Computed values

MnHgNa2I6 in R3, No. 146; r2SCAN+U+rVV10; ⟨V_Bader⟩(Na) 9.7 Å³; ⟨V_Bader⟩(Hg) 23.1 Å³; ⟨V_Bader⟩(Mn) 13.9 Å³; ⟨V_Bader⟩(I) 49.4 Å³
V3TeI4Cl3 in Cm, No. 8; r2SCAN+U+rVV10; per-atom electron population of the occupied V(3d) states 3.6; normalized first moment of the occupied V 3d projected density of states about the VBM -1.91 eV; per-atom electron population of the occupied Te(5s) states 1.9; normalized first moment of the occupied Te 5s projected density of states about the VBM -10.69 eV; per-atom electron population of the occupied Te(5p) states 4.3; normalized first moment of the occupied Te 5p projected density of states about the VBM -2.12 eV
C12H24MnN10O10 in P-1, No. 2; r2SCAN+rVV10; hole effective mass along a direction 8° from [1−10] 29 m0
Al2Pt2Ca3 in Pbcm, No. 57; r2SCAN; minimum platinum–aluminum bond distance d_min 2.52 angstrom; minimum calcium–platinum bond distance d_min 2.98 angstrom; minimum calcium–aluminum bond distance d_min 3.03 angstrom
Tl3AsS4 in Pnma, No. 62; r2SCAN+rVV10; bulk/shear modulus ratio 3.50; compressional wave velocity 2.24 km s⁻¹; shear wave velocity 1.02 km s⁻¹; average elastic wave velocity vm 1.15 km s⁻¹; Debye temperature TD 114 K; lower limit of lattice thermal conductivity 0.26 W/m-K
C10H9NO5S in P-1, No. 2; r2SCAN+rVV10 shifted to the HSE06 gap; refractive index at 589 nm for light polarized at 31° to b 1.58; n(589 nm) at 54° from the a axis 1.82; refractive index at 589 nm at 34° to the c axis 1.85
LaRhCuAl5 in Imm2; r2SCAN; bare Drude plasma energy 4.59 eV; lowest principal unscreened plasma frequency 4.14 eV; lowest plasmon energy 14.72 eV; plasmonic figure of merit −ε′/ε″ at 633 nm 0.00; total solar absorptance of an opaque surface 40 %; T_vis of a 10 nm film 19 %
Hf3Zr3TiN8 in R-3m; r2SCAN; per-atom electron population of the occupied N(2p) states 4.1; mean energy of the filled nitrogen 2p states measured from the Fermi level -4.81 eV